DFT-HSE06 run on Cs3 Np2 Pa1 Se6 (C2/m) finished: calculated band gap = 0.00 eV
r²SCAN+rVV10 run on BSCCO-2212 (Sr2CaBi2Cu2O8) (I4/mmm) finished: states at Fermi level with spin-orbit coupling = 0.11 per eV per atom
DFT-r2SCAN run on GdScO3 (Imma) finished: mean Bader basin volume (Gd) = 15.1 Å³, mean Bader basin volume (Sc) = 8.0 Å³, mean Bader basin volume (O) = 13.4 Å³
DFT-r2SCAN run on Ag1 F8 Hg1 Na2 (P-1) finished: sizes of spin moments (with spin-orbit coupling, Hg) = 0.33 μB, net spin moment (with spin-orbit coupling) = 0.98 μB per formula unit
DFT-r2SCAN run on Ba1 Ir1 Mg1 O6 (P312) finished: field gradient Vzz (Ba) = -1.54 ×10²¹ V/m², field gradient's asymmetry (Ba) = 0.24, quadrupole coupling size (Ba) = 8.79 MHz, highest NQR line (Ba) = 4.44 MHz, field gradient Vzz (Mg) = 0.25 ×10²¹ V/m², field gradient's asymmetry (Mg) = 0.28
DFT-r2SCAN run on Ag2 Nb1 S6 V2 (P-1) finished: calculated band gap = 0.26 eV
DFT-HSE06 run on Bi1 Cl12 Cs4 Sb1 (I4_1/amd) finished: calculated band gap = 1.33 eV
r²SCAN+U run on K3ZnNi2F9 (P4/mmm) finished: calculated band gap = 4.79 eV